Relaxed structures from a DFT study of interstitial Ag at the 90° Shockley partial in Ge (Fd-3m)

They can include metastable forms and reference structures, such as a clean host or a free molecule. Learned potentials proposed many of the starting structures, and made any amorphous part.

The defect in the dipole's cell (AgGe576, charge -1), relaxed in r2SCAN:
577
Lattice="19.6782 -19.7375 0.0104 21.9969 19.7375 -0.0297 0 0 16.0607" pbc="T T T"
Ge 20.516 -16.858 0.031
Ge 22.794 -16.019 0.023
Ge 15.738 -13.567 0.017
Ge 22.701 -13.561 0.014
Ge 18.057 -12.74 0.017
Ge 24.978 -12.694 0.009
Ge 11.002 -10.289 0.019
Ge 18.021 -10.272 0.012
Ge 24.95 -10.252 0.002
Ge 20.343 -9.453 0.008
Ge 20.372 -6.99 0.007
Ge 15.728 -6.161 0.002
Ge 22.696 -6.167 0
Ge 29.578 -6.19 0.007
Ge 8.611 -6.143 0.01
Ge 8.527 -3.667 0
Ge 15.83 -3.691 0.001
Ge 22.8 -3.705 0
Ge 29.615 -3.744 0.009
Ge 3.837 -2.882 0.029
Ge 18.201 -2.881 -0.001
Ge 18.517 -0.428 0.005
Ge 35.53 2.823 0.008
Ge 7.675 2.916 -0.002
Ge 21.149 2.868 -0.004
Ge 14.358 3.019 0.014
Ge 30.618 3.583 0.027
Ge 23.497 3.697 -0.006
Ge 37.834 3.704 0.005
Ge 16.66 3.766 -0.001
Ge 30.65 6.088 0.006
Ge 16.722 6.202 0
Ge 23.611 6.159 -0.007
Ge 32.995 6.947 -0.008
Ge 19.027 7.008 -0.007
Ge 25.954 6.968 -0.007
Ge 25.983 9.438 -0.006
Ge 19.048 9.457 -0.004
Ge 14.459 10.26 0.013
Ge 21.356 10.272 -0.006
Ge 28.316 10.259 0.005
Ge 14.433 12.693 0.042
Ge 21.322 12.725 -0.002
Ge 28.29 12.737 -0.006
Ge 16.722 13.51 -0.021
Ge 23.625 13.559 -0.008
Ge 23.531 16.019 -0.006
Ge 18.9 16.832 -0.014
Ge 31.927 -2.976 0.125
Ge 3.533 -0.417 0.114
Ge 1.185 0.418 0.07
Ge 7.953 0.447 0.077
Ge 13.923 0.642 0.273
Ge 32.494 -0.632 0.647
Ge 11.605 0.65 1.306
Ge 34.795 -0.626 1.718
Ge 11.044 3.002 1.842
Ge 12.196 -6.082 1.944
Ge 12.232 -3.577 1.875
Ge 28.797 -0.451 1.939
Ge 24.328 0.402 1.932
Ge 8.719 7.067 1.937
Ge 17.049 -16.858 2.034
Ge 19.343 -16.017 2.034
Ge 19.236 -13.56 2.024
Ge 26.129 -13.529 2
Ge 14.505 -12.799 2.021
Ge 21.538 -12.735 2.018
Ge 14.5 -10.301 2.012
Ge 21.503 -10.277 2.012
Ge 28.379 -10.249 1.978
Ge 16.838 -9.466 2.021
Ge 30.692 -9.494 1.995
Ge 9.836 -9.43 2.027
Ge 23.805 -9.442 2.01
Ge 30.684 -7.076 1.998
Ge 16.872 -6.986 2.021
Ge 23.832 -6.991 2.006
Ge 9.841 -6.923 2.014
Ge 19.216 -6.173 2.015
Ge 26.142 -6.171 1.996
Ge 5.036 -3.692 2.04
Ge 19.321 -3.705 2.017
Ge 26.233 -3.718 1.994
Ge 35.221 -3.016 2.002
Ge 21.668 -2.878 2.003
Ge 28.546 -2.914 2.025
Ge 7.356 -2.825 2.046
Ge 14.675 -2.817 1.986
Ge 21.957 -0.423 1.987
Ge 17.487 0.424 2.034
Ge 39.378 0.415 2.009
Ge 4.273 2.884 2.024
Ge 17.717 2.881 2.011
Ge 24.654 2.855 1.988
Ge 34.17 3.528 2
Ge 27.049 3.64 1.983
Ge 20.038 3.706 2.006
Ge 6.516 3.767 1.986
Ge 13.274 3.898 1.995
Ge 27.129 6.123 1.991
Ge 34.158 6.052 1.99
Ge 20.145 6.164 2.002
Ge 13.301 6.303 2.006
Ge 29.491 6.922 2.029
Ge 15.61 7.037 2.008
Ge 22.468 6.988 2.001
Ge 22.501 9.449 2.005
Ge 29.507 9.427 2.01
Ge 15.612 9.464 2.017
Ge 17.905 10.283 2.004
Ge 24.822 10.275 2
Ge 17.865 12.727 2.003
Ge 24.797 12.742 2.002
Ge 20.154 13.554 2
Ge 27.118 13.577 2.005
Ge 20.053 16.006 1.996
Ge 22.334 16.845 1.997
Ge 22.03 19.308 2.016
Ge 32.971 -6.278 2.088
Ge 32.954 -3.854 2.138
Ge 15.175 -0.385 2.082
Ge 4.697 0.435 2.111
Ge 31.704 2.759 2.098
Ge 7.101 -0.354 2.21
Ge 31.094 0.347 2.371
Ge 11.743 -0.356 3.61
Ge 35.762 0.351 3.832
Ge 11.13 -2.764 3.91
Ge 27.662 0.371 3.928
Ge 9.892 3.853 3.865
Ge 9.876 6.276 3.92
Ge 20.514 -16.855 4.041
Ge 22.792 -16.014 4.038
Ge 15.726 -13.587 4.026
Ge 22.691 -13.563 4.027
Ge 18.046 -12.754 4.027
Ge 24.978 -12.732 4.017
Ge 11.004 -10.303 4.025
Ge 18.019 -10.287 4.023
Ge 24.938 -10.288 4.013
Ge 20.34 -9.464 4.019
Ge 27.23 -9.469 3.993
Ge 13.333 -9.431 4.01
Ge 20.372 -7.003 4.016
Ge 27.231 -7.042 4.002
Ge 13.349 -6.926 3.985
Ge 29.541 -6.311 4.001
Ge 22.691 -6.171 4.011
Ge 8.682 -6.051 4.031
Ge 15.711 -6.132 4.026
Ge 29.566 -3.906 4.009
Ge 36.326 -3.766 4.044
Ge 15.785 -3.65 4.033
Ge 22.793 -3.714 4.004
Ge 8.67 -3.532 4.024
Ge 3.8 -2.889 4.036
Ge 18.177 -2.865 4.026
Ge 25.114 -2.889 3.995
Ge 3.48 -0.424 4.048
Ge 25.344 -0.432 3.974
Ge 38.179 -0.438 3.957
Ge 1.148 0.418 4.031
Ge 20.86 0.414 4.026
Ge 28.162 2.804 4.026
Ge 35.485 2.822 3.983
Ge 14.295 2.909 3.98
Ge 21.161 2.869 4.009
Ge 7.628 3.013 4.019
Ge 16.606 3.713 4.014
Ge 23.511 3.692 3.996
Ge 37.809 3.681 3.999
Ge 16.699 6.167 4.015
Ge 23.623 6.158 4
Ge 32.998 6.925 4.008
Ge 19.009 6.986 4.009
Ge 25.967 6.974 3.996
Ge 12.163 7.071 4.011
Ge 19.035 9.439 4.009
Ge 12.154 9.489 4.014
Ge 26.004 9.455 4.001
Ge 14.467 10.245 4.033
Ge 21.34 10.269 4.01
Ge 28.341 10.293 4.009
Ge 21.304 12.727 4.01
Ge 28.339 12.79 4.005
Ge 16.716 13.528 4.021
Ge 23.608 13.551 4.007
Ge 23.502 16.009 4.006
Ge 18.898 16.846 4.003
Ge 18.491 -0.411 4.082
Ge 14.036 0.446 4.062
Ge 30.603 3.577 4.13
Ge 30.644 6.081 4.067
Ge 14.447 12.666 4.063
Ge 31.795 -3.007 4.157
Ge 8.069 0.627 4.307
Ge 31.227 -0.652 4.664
Ge 10.371 0.643 5.351
Ge 28.917 -0.66 5.736
Ge 10.929 2.984 5.873
Ge 17.013 -16.868 6.048
Ge 19.318 -16.035 6.046
Ge 19.222 -13.573 6.039
Ge 26.123 -13.515 6.039
Ge 14.553 -12.746 6.035
Ge 21.526 -12.748 6.035
Ge 14.525 -10.267 6.016
Ge 21.489 -10.29 6.03
Ge 28.383 -10.264 5.996
Ge 16.858 -9.45 6.028
Ge 23.792 -9.464 6.02
Ge 30.683 -9.466 6.029
Ge 9.835 -9.438 6.032
Ge 16.887 -6.981 6.022
Ge 23.81 -7.016 6.02
Ge 30.675 -7.048 6.034
Ge 9.842 -6.934 6.031
Ge 19.228 -6.171 6.022
Ge 26.115 -6.212 6.009
Ge 12.191 -6.091 6.01
Ge 26.168 -3.775 6.007
Ge 5.019 -3.712 6.03
Ge 19.336 -3.709 6.019
Ge 12.22 -3.588 5.984
Ge 28.468 -3.037 5.988
Ge 21.681 -2.879 6.014
Ge 35.158 -2.912 6.029
Ge 7.32 -2.823 6.021
Ge 21.971 -0.426 6.023
Ge 34.88 -0.444 5.956
Ge 24.301 0.417 5.997
Ge 39.333 0.402 5.983
Ge 4.272 2.895 6.034
Ge 17.704 2.873 6.025
Ge 24.632 2.868 6.014
Ge 13.237 3.746 5.997
Ge 20.036 3.696 6.015
Ge 27.005 3.677 6.01
Ge 34.311 3.667 6.025
Ge 6.521 3.789 6.045
Ge 27.112 6.149 6.014
Ge 34.227 6.144 6.013
Ge 13.27 6.191 6.003
Ge 20.144 6.158 6.014
Ge 8.732 7.043 5.954
Ge 15.576 6.993 6.024
Ge 22.47 6.977 6.009
Ge 29.466 6.963 6.041
Ge 15.594 9.432 6.039
Ge 22.501 9.439 6.01
Ge 29.496 9.451 6.024
Ge 17.894 10.256 6.019
Ge 24.823 10.261 6.01
Ge 17.862 12.701 6.019
Ge 24.792 12.728 6.008
Ge 20.146 13.556 6.016
Ge 27.109 13.559 6.01
Ge 20.051 16.015 6.019
Ge 22.335 16.849 6.015
Ge 22.031 19.317 6.002
Ge 32.974 -6.268 6.073
Ge 32.941 -3.849 6.123
Ge 14.631 -2.815 6.067
Ge 6.813 -0.385 6.129
Ge 4.512 0.429 6.074
Ge 17.317 0.429 6.093
Ge 31.985 2.798 6.111
Ge 14.892 -0.347 6.203
Ge 32.582 0.383 6.378
Ge 10.234 -0.39 7.625
Ge 27.911 0.332 7.82
Ge 10.852 -2.803 7.917
Ge 25.493 -0.436 7.941
Ge 9.891 3.841 7.913
Ge 22.783 -16.024 8.049
Ge 22.692 -13.568 8.043
Ge 18.054 -12.741 8.05
Ge 24.97 -12.704 8.037
Ge 11.003 -10.286 8.04
Ge 18.02 -10.273 8.042
Ge 24.939 -10.264 8.031
Ge 13.345 -9.454 8.026
Ge 20.341 -9.455 8.038
Ge 27.239 -9.451 8.004
Ge 13.376 -6.966 8.001
Ge 20.37 -6.992 8.036
Ge 27.251 -7.016 8.017
Ge 15.731 -6.159 8.032
Ge 22.693 -6.169 8.029
Ge 29.555 -6.225 8.037
Ge 8.612 -6.144 8.039
Ge 29.571 -3.793 8.031
Ge 36.302 -3.771 8.024
Ge 8.529 -3.667 8.03
Ge 15.832 -3.69 8.031
Ge 22.795 -3.707 8.027
Ge 18.204 -2.88 8.029
Ge 25.125 -2.884 8.014
Ge 18.518 -0.427 8.035
Ge 38.311 -0.437 8.031
Ge 20.852 0.415 8.014
Ge 35.995 0.385 7.955
Ge 28.201 2.799 7.976
Ge 35.52 2.827 8.036
Ge 7.675 2.915 8.027
Ge 21.151 2.867 8.026
Ge 14.359 3.02 8.046
Ge 30.615 3.587 8.037
Ge 23.499 3.696 8.024
Ge 37.826 3.701 8.044
Ge 16.661 3.766 8.03
Ge 30.651 6.094 8.031
Ge 16.722 6.202 8.032
Ge 23.611 6.158 8.023
Ge 9.866 6.263 7.964
Ge 12.165 7.038 8.005
Ge 19.027 7.006 8.023
Ge 25.954 6.969 8.024
Ge 32.997 6.953 8.012
Ge 25.984 9.439 8.024
Ge 12.158 9.459 8.011
Ge 19.048 9.454 8.026
Ge 14.457 10.259 8.046
Ge 21.355 10.273 8.017
Ge 28.316 10.258 8.036
Ge 21.32 12.726 8.014
Ge 28.29 12.737 8.025
Ge 16.711 13.526 8.018
Ge 23.623 13.56 8.017
Ge 23.529 16.02 8.018
Ge 18.884 16.833 8.027
Ge 20.503 -16.862 8.054
Ge 15.736 -13.568 8.053
Ge 31.864 -3.014 8.146
Ge 3.834 -2.88 8.052
Ge 3.509 -0.415 8.117
Ge 1.146 0.411 8.069
Ge 7.955 0.447 8.105
Ge 14.428 12.691 8.076
Ge 13.922 0.643 8.305
Ge 32.408 -0.68 8.613
Ge 11.606 0.65 9.339
Ge 34.7 -0.571 9.789
Ge 12.233 -3.578 9.906
Ge 11.044 3.002 9.873
Ge 26.125 -13.531 10.03
Ge 21.533 -12.742 10.049
Ge 14.51 -10.288 10.044
Ge 21.496 -10.285 10.043
Ge 28.376 -10.252 10.009
Ge 23.798 -9.453 10.041
Ge 30.689 -9.496 10.028
Ge 30.679 -7.078 10.032
Ge 23.819 -7.004 10.037
Ge 9.842 -6.926 10.042
Ge 19.22 -6.168 10.046
Ge 26.125 -6.193 10.026
Ge 12.197 -6.083 9.974
Ge 19.325 -3.702 10.048
Ge 26.205 -3.746 10.024
Ge 35.188 -2.966 10.044
Ge 21.673 -2.877 10.035
Ge 14.677 -2.817 10.017
Ge 28.707 -0.517 9.957
Ge 21.962 -0.422 10.015
Ge 24.333 0.401 9.962
Ge 39.397 0.398 10.047
Ge 4.266 2.883 10.05
Ge 17.718 2.88 10.042
Ge 24.657 2.854 10.018
Ge 27.052 3.638 10.011
Ge 34.169 3.566 10.025
Ge 20.04 3.704 10.036
Ge 6.511 3.765 10.013
Ge 13.273 3.899 10.026
Ge 27.132 6.121 10.019
Ge 34.174 6.088 10.01
Ge 20.146 6.162 10.032
Ge 13.3 6.304 10.038
Ge 15.609 7.038 10.039
Ge 22.468 6.99 10.029
Ge 8.716 7.065 9.967
Ge 29.507 9.424 10.041
Ge 15.611 9.465 10.048
Ge 22.501 9.451 10.03
Ge 17.904 10.283 10.032
Ge 24.823 10.276 10.029
Ge 17.867 12.726 10.029
Ge 24.796 12.743 10.03
Ge 20.161 13.539 10.021
Ge 27.117 13.578 10.033
Ge 20.068 15.983 10.014
Ge 22.34 16.842 10.023
Ge 22.037 19.305 10.035
Ge 17.041 -16.876 10.074
Ge 19.333 -16.027 10.065
Ge 19.232 -13.568 10.054
Ge 14.517 -12.78 10.059
Ge 16.845 -9.457 10.052
Ge 9.838 -9.435 10.054
Ge 16.878 -6.979 10.052
Ge 32.965 -6.272 10.119
Ge 5.035 -3.69 10.067
Ge 28.513 -2.967 10.052
Ge 7.356 -2.826 10.075
Ge 15.176 -0.385 10.113
Ge 4.678 0.432 10.126
Ge 17.489 0.423 10.065
Ge 31.686 2.767 10.128
Ge 29.494 6.919 10.059
Ge 32.936 -3.848 10.16
Ge 7.09 -0.355 10.23
Ge 30.98 0.336 10.321
Ag 33.316 0.959 11.537
Ge 11.742 -0.357 11.641
Ge 35.989 0.344 11.836
Ge 11.129 -2.765 11.941
Ge 9.888 3.854 11.894
Ge 24.978 -12.733 12.048
Ge 24.938 -10.29 12.044
Ge 27.23 -9.47 12.025
Ge 13.334 -9.428 12.041
Ge 20.372 -7.002 12.048
Ge 27.23 -7.044 12.034
Ge 13.35 -6.924 12.017
Ge 29.54 -6.31 12.037
Ge 22.691 -6.173 12.044
Ge 29.562 -3.905 12.048
Ge 22.794 -3.715 12.039
Ge 25.114 -2.894 12.031
Ge 25.337 -0.436 12.011
Ge 27.65 0.365 11.962
Ge 35.46 2.814 12.032
Ge 14.294 2.908 12.01
Ge 21.163 2.868 12.04
Ge 7.624 3.014 12.047
Ge 16.606 3.712 12.044
Ge 23.513 3.693 12.027
Ge 37.801 3.676 12.038
Ge 16.699 6.166 12.045
Ge 23.623 6.161 12.03
Ge 9.875 6.278 11.95
Ge 33.008 6.931 12.037
Ge 19.009 6.984 12.038
Ge 25.969 6.974 12.025
Ge 12.162 7.074 12.042
Ge 19.037 9.437 12.036
Ge 12.156 9.493 12.046
Ge 26.003 9.455 12.03
Ge 21.342 10.266 12.039
Ge 28.341 10.292 12.04
Ge 21.309 12.721 12.038
Ge 28.337 12.789 12.034
Ge 16.725 13.542 12.041
Ge 23.611 13.55 12.036
Ge 23.506 16.008 12.035
Ge 18.958 16.804 12.037
Ge 20.515 -16.859 12.07
Ge 22.793 -16.016 12.068
Ge 15.731 -13.588 12.061
Ge 22.692 -13.565 12.057
Ge 18.05 -12.755 12.06
Ge 11.004 -10.3 12.058
Ge 18.021 -10.287 12.054
Ge 20.341 -9.465 12.051
Ge 8.681 -6.055 12.061
Ge 15.712 -6.131 12.057
Ge 36.353 -3.747 12.052
Ge 15.786 -3.649 12.064
Ge 8.669 -3.534 12.054
Ge 3.803 -2.889 12.065
Ge 18.18 -2.865 12.057
Ge 38.357 -0.493 12.064
Ge 3.485 -0.425 12.075
Ge 18.495 -0.411 12.113
Ge 1.159 0.415 12.055
Ge 14.035 0.446 12.093
Ge 20.866 0.413 12.058
Ge 28.161 2.799 12.055
Ge 30.652 6.079 12.098
Ge 14.468 10.255 12.063
Ge 14.454 12.678 12.091
Ge 31.792 -3.003 12.184
Ge 30.601 3.571 12.176
Ge 8.056 0.626 12.335
Ge 31.218 -0.648 12.695
Ge 10.364 0.641 13.376
Ge 28.905 -0.644 13.784
Ge 34.972 -0.436 13.941
Ge 10.924 2.983 13.902
Ge 14.526 -10.261 14.047
Ge 28.387 -10.258 14.027
Ge 26.117 -6.21 14.042
Ge 12.19 -6.091 14.04
Ge 26.176 -3.775 14.043
Ge 12.218 -3.588 14.015
Ge 28.476 -3.023 14.027
Ge 21.683 -2.879 14.048
Ge 35.193 -2.908 14.043
Ge 24.305 0.416 14.037
Ge 39.46 0.417 14.039
Ge 24.631 2.868 14.046
Ge 13.234 3.744 14.027
Ge 20.036 3.697 14.044
Ge 27.005 3.675 14.041
Ge 27.113 6.147 14.042
Ge 13.269 6.189 14.033
Ge 20.143 6.159 14.045
Ge 8.734 7.046 13.986
Ge 22.469 6.979 14.04
Ge 22.501 9.441 14.043
Ge 17.896 10.253 14.044
Ge 24.823 10.261 14.041
Ge 17.869 12.697 14.038
Ge 24.791 12.728 14.04
Ge 27.109 13.559 14.041
Ge 22.35 16.847 14.05
Ge 17.033 -16.869 14.078
Ge 19.332 -16.032 14.08
Ge 19.231 -13.572 14.071
Ge 26.125 -13.513 14.07
Ge 14.556 -12.738 14.064
Ge 21.533 -12.745 14.068
Ge 21.493 -10.288 14.062
Ge 23.795 -9.462 14.051
Ge 30.687 -9.459 14.062
Ge 9.835 -9.441 14.066
Ge 16.859 -9.448 14.058
Ge 16.889 -6.979 14.053
Ge 23.813 -7.015 14.052
Ge 30.684 -7.037 14.066
Ge 9.841 -6.936 14.064
Ge 32.982 -6.253 14.102
Ge 19.229 -6.17 14.054
Ge 32.966 -3.828 14.144
Ge 5.018 -3.712 14.062
Ge 19.337 -3.708 14.052
Ge 7.319 -2.823 14.052
Ge 14.63 -2.815 14.097
Ge 21.974 -0.426 14.059
Ge 4.506 0.427 14.111
Ge 17.317 0.429 14.123
Ge 4.272 2.895 14.066
Ge 17.704 2.873 14.055
Ge 34.321 3.693 14.068
Ge 6.522 3.79 14.076
Ge 34.229 6.161 14.053
Ge 15.575 6.993 14.053
Ge 29.468 6.958 14.072
Ge 15.595 9.433 14.067
Ge 29.497 9.448 14.056
Ge 20.159 13.537 14.054
Ge 20.075 15.986 14.057
Ge 22.111 19.32 14.066
Ge 6.809 -0.385 14.163
Ge 14.892 -0.347 14.232
Ge 32 2.8 14.159
Ge 32.653 0.382 14.396
Ge 10.231 -0.389 15.653
Ge 10.85 -2.802 15.947
Ge 27.922 0.343 15.873
Ge 9.891 3.842 15.943
Ge 27.251 -9.433 16.035
Ge 13.374 -6.966 16.032
Ge 27.271 -6.993 16.048
Ge 36.325 -3.793 16.035
Ge 25.13 -2.88 16.047
Ge 25.503 -0.434 15.982
Ge 38.364 -0.434 16.033
Ge 20.849 0.415 16.046
Ge 36.056 0.383 15.955
Ge 28.204 2.809 16.01
Ge 9.867 6.263 15.995
Ge 12.166 7.037 16.035
Ge 12.161 9.458 16.04
Ge 13.342 -9.454 16.057
